compound & space group & system & method & remark & result \\
\hline
bare W(110) slab & - & reaction WCl5 → WCl4* + Cl* at a full inhibitor layer of acetic acid (bound by AcOH → C2H3O2* + ½ H2; 7.4 per nm²), less one molecule per cell,, surface cell area 1.48 nm² & r2SCAN+rVV10 & the inhibitors move aside, over an unknown barrier & Bader charge of the reacting Cl atom at the transition state -0.61 e \\
the intermediate in the aqueous cleavage of the Ge-Ge bond of Ge(GeH3)(OH)2-GeH3 (a cluster model of germanium) by water (helped by H3PO4) & - & 3 further explicit waters, etchant at 1 mol/L, direct path with no adduct; at this point: with the bond broken and a new group on the center & ωB97M-V/SMD//B3LYP-D4 & - & intrinsic atomic orbital charge on the central Ge 1.33 e; intrinsic atomic orbital charge on the leaving Ge -0.36 e \\
SiO2 on Si(111) & - & interstitial H (charge +1; 0.7 Å into the Si from the interface; nearest its centre are H at 0.0 Å, Si at 1.6 Å and Si at 1.6 Å) in a stack & PBEsol on HSE06 geometries & atoms' shifts narrowly missed their lab check; one small model of the interface & initial-state Si 2p binding-energy shift caused by the defect (one atom 3.3 Å from the defect's centre) 0.39 eV; initial-state O 1s binding-energy shift caused by the defect (one atom 3.5 Å from the defect's centre) 0.37 eV; initial-state Si 2p binding-energy shift caused by the defect (one atom 3.6 Å from the defect's centre) 0.47 eV; initial-state O 1s binding-energy shift caused by the defect (mean over 2 atoms 3.6 Å from the defect's centre) 0.42 eV; initial-state O 1s binding-energy shift caused by the defect (one atom 3.7 Å from the defect's centre) 0.42 eV; initial-state O 1s binding-energy shift caused by the defect (one atom 3.9 Å from the defect's centre) 0.46 eV \\
SiFI2* → SiI2* + F* on Ni/Si-terminated NiSi(111) & - & - & harmonic transition-state theory on rev-vdW-DF2 & this method missed its lab check on barriers; the surface itself rearranges; a bond is so stretched that an adsorbate may be little more than its pieces; no saddle was found on the path & log10 of the backward rate constant in s⁻¹ (300 °C, per site at unit coverages) 3.5 \\
monoclinic Ga2O3 & - & Ge substituting for Ga, Ga_tet site, +1 charge state, n_def = 1×10²⁰ cm⁻³, scattering by free carriers not included & r2SCAN + T-matrix and Boltzmann transport & this method missed its lab check on dopants that give free carriers; the defect's scattering is probably a little low & mean phonon-defect scattering rate (1.5 THz) 0.18 ns⁻¹; mean phonon-defect scattering rate (2 THz) 1.1 ns⁻¹; mean phonon-defect scattering rate (3 THz) 5.4 ns⁻¹; mean phonon-defect scattering rate (4 THz) 19 ns⁻¹; mean phonon-defect scattering rate (6 THz) 19 ns⁻¹ \\
CH2 on mono-H-terminated Si(100)-(2×1), both dimer atoms carrying one H each & - & coverage 0.85 × 10¹⁴ cm⁻², molecular state & RPBE-D3//r2SCAN+rVV10 & not checked against measurements; at best metastable, as a reacted form is lower in r2SCAN+rVV10; a bond of the surface opens & adsorption energy (negative if bound) -1.74 eV \\
CHC* on Mo(110) & - & supercell area of 1.12 nm² & optB88-vdW//rev-vdW-DF2 & - & mean formation energy per adsorbate (6.2 per nm², against CH4(g) and H2(g)) 1.46 eV; mean formation energy per adsorbate (7.1 per nm², against CH4(g) and H2(g)) 1.56 eV \\
fluorinated (-111) surface of monoclinic HfO2 with 18.3 fluorine atoms per square nanometer & - & one impact of a neutral 35 eV Ar atom, incident along the normal, aimed at a point 0.1 Å from the highest Hf atom, on a line that passes 0.54 Å from F 1.8 Å above the top and 0.10 Å from Hf at the top, slab at 0 K, at the moment of the greatest force on the projectile & r2SCAN+rVV10 on r2SCAN geometries & not checked against measurements; one trajectory, not a mean & potential energy (relative to the slab at rest and the projectile far away) 12.04 eV \\
bare a-InGaZnO4 & - & O atom (bonded to H and C, and to Ga of the surface; donating an H bond to O) of intact adsorbed hexafluoroacetylacetone (enol), surface concentration Γ = 0.86 nm⁻² & r2SCAN ΔSCF on r2SCAN+rVV10 geometries & not checked against measurements; one small patch, and a learned potential made the glass; at best metastable, as a reacted form is lower; a bond of the surface opens & core-level O 1s binding-energy shift (relative to O bonded to H and C in gaseous Hhfac) -1.41 eV; initial-state part of the O 1s shift (relative to O bonded to H and C in gaseous Hhfac) 0.23 eV; final-state (screening) part of the O 1s shift (relative to O bonded to H and C in gaseous Hhfac) -1.64 eV \\
4H-SiC & - & N interstitial next to Ti substituting for Si, 4H polytype, charge -1, Cs symmetry, local vibrational mode: the 2nd highest of 4, an asymmetric Si-N-Ti stretch & r2SCAN meta-GGA & - & harmonic wavenumber 1028 cm-1; harmonic wavenumber (¹⁵N in place of ¹⁴N at the defect's N) 1013 cm-1; harmonic wavenumber (¹³C in place of ¹²C at a C 1.38 Å from the defect's N) 1015 cm-1 \\
interstitial hydrogen just below the rhodium (110) surface & - & H in its lowest-energy position at depths up to 2.15 Å, 1.6 atoms nm⁻² & rev-vdW-DF2 & - & largest displacement of a host atom 0.12 Å; strain energy of the host lattice 0.16 eV \\
lanthanum–scandium co-doped tetragonal HfO2 (P42/nmc), on 6.25% and 6.25% of cation sites respectively, with 3.12% of O sites vacant as compensation & - & stress-free, Hf28La2Sc2O62 SQS supercell, one configuration & r2SCAN+rVV10 & this method missed its lab check; the tetragonal cell is distorted, and is tetragonal only on average & energy relative to the polar Pca21 phase -10.4 meV per formula unit \\
DB_As + F (As back-bonded to 2 Ga and 1 In) near the Al2O3/In0.5Ga0.5As(110) interface & - & lower In0.5Ga0.5As (110) face against Al2O3, interface 2, 1.0 Å into In0.5Ga0.5As & TASK & one site in one model; a metastable level in HSE06; a lower structure may be missing; the passivant doesn't stay bonded at the defect; the defect moves or rebonds away from this site; its depth differs with its charge; the same calculation in HSE06 missed its lab check & transition level above valence band of In0.5Ga0.5As (-1/-2) 0.14 eV \\
diamond (C) & - & substitutional W impurity, charge q = 0, 2S = 2 & HSE06 (partly with r2SCAN force constants) + T-matrix and Boltzmann transport & the same calculation in r2SCAN missed its lab check; leaves out scattering by the defect's spin or reorientation; from a small supercell, whose images affect the defect strongly & threshold defect concentration (lowering the lattice thermal conductivity at 300 K by 10%) 1.1e+18 cm⁻³; threshold defect concentration (lowering the lattice thermal conductivity at 300 K by 50%) 1.4e+19 cm⁻³ \\
beta-Si3N4 (0001) with 6.0 OH and 6.0 NH groups per nm² & - & reaction O-H* + Hf(NMe2)4 → O-Hf(NMe2)3* + HNMe2 (Hf(NMe2)4 = tetrakis(dimethylamido)hafnium) at a full inhibitor layer of (dimethylamino)trimethylsilane (bound by SiMe3(NMe2) + H* → SiC3H9* + C2H7N; 2.0 per nm²), surface cell area 1.50 nm² & rev-vdW-DF2//r2SCAN+rVV10 & not checked against measurements; the slab has a lower form & reaction energy (from the separated reactants to the adsorbed products) 0.49 eV; reaction energy (from the separated reactants to the separated products) 0.24 eV \\
wurtzite GaN doped with 8.33% Y on the cation sites & - & (0001) film, ε_xx = ε_yy = +2%, single SQS cell (Ga44Y4N48) & DFT (PBEsol) & the same calculation in r2SCAN+rVV10 missed its lab check & optical permittivity perpendicular to c 6.27; optical permittivity along c 6.32 \\
Cl interstitial in amorphous In-Zn-O (In:Zn = 1:1) & - & charge -1, as a chloride ion, with Cl bonded to Zn at 2.33 Å, Zn at 2.61 Å, Zn at 2.72 Å & r2SCAN meta-GGA & a learned potential made the glass & highest harmonic wavenumber of the defect's atoms, with the host held 231 cm-1; Bader charge of that Cl -0.67 e \\
single Ag adatom on a free monolayer of MoS2, with one top S in 16 missing & - & non-reacted adsorption configuration & HSE06+D3(BJ)//r2SCAN+rVV10 & the same calculation in r2SCAN+rVV10 missed its lab check & binding energy against the free atom (positive if bound) 2.90 eV \\
rock salt TiN & Fm-3m & interstitial H (H_i) diffusion, path: the lowest for long-range travel & RPBE & a rival form or path lies close; not checked against measurements & migration volume (positive if pressure raises the barrier) 0.2 Å³; slope of the migration barrier with tensile biaxial strain in the (001) plane -4 meV/%; slope of the migration barrier with tensile strain under uniaxial stress along [100] -2 meV/% \\
bare Ru(0001) slab & - & reaction RuO4 → RuO4* (between the inhibitors) at a full inhibitor layer of CF3COOH (bound by CF3COOH → C2O2F3* + ½ H2; 6.3 per nm²), surface cell area 1.57 nm² & r2SCAN+rVV10 & not checked against measurements; the inhibitors move aside, over an unknown barrier; the top may be a constrained point on the way into the layer & transition-state energy (relative to the separated reactants) 2.27 eV; activation barrier (from the adsorbed state) 2.56 eV \\
oxidative reaction of CH3C(O)OOH with the Ge–Ge linkage of GeH2(GeH3)–GeH3 (a molecular model of germanium) in aqueous medium & - & 3 additional explicit water molecules, 1 M etchant, single-step oxidation & ωB97M-V/C-PCM//B3LYP-D4 & this method missed its lab check; the change with temperature is unreliable; B3LYP-D4 and ωB97M-V disagree, so the saddle may be misplaced; probably too high, as this functional overestimates saddles with a long O-O bond; ωB97M-V's barriers for Ge and SiGe are far above those from measured etch rates & log10 of the Eyring rate per bond in s⁻¹ (80 °C, 1 mol/L of etchant) -13.5 \\
rupture of the silicon–silicon bond in a SiH(SiH3)2-SiH3 cluster representing silicon by HO2⁻ in aqueous medium without loss of the oxygen–oxygen bond & - & 3 extra explicit H2O, [etchant] = 1 M, associative pathway & ωB97M-V/C-PCM//B3LYP-D4 & this method missed its lab check & Gibbs energy barrier at 25 °C (largest rise from the reactants or any minimum reached first) 78.8 kJ/mol; log10 of the Eyring rate per bond in s⁻¹ (25 °C, 1 mol/L of etchant) -1.0 \\
F-covered monoclinic HfO2(-111), 18.3 F atoms/nm² & - & reaction Hf(PMe3)* + PMe3(g) → Hf(PMe3)2* at a top Hf atom (originally bonded to already come out onto the surface, 6.3 Å from its site, and has 6 F), after surface restructuring, in a cell of 1.31 nm² & r2SCAN+rVV10 & not checked against measurements; a state may be metastable; the surface has many rebuilt forms, and lower ones may exist; the surface is metastable, as it has a lower form & reaction energy of the ligand's uptake -1.45 eV \\
cubic intermetallic Ca3Ag8 & Im-3m & after r2SCAN structural relaxation & r2SCAN meta-GGA & - & product ρλ of resistivity and mean free path (constant mean free path) 20.5 ×10⁻¹⁶ Ω m² \\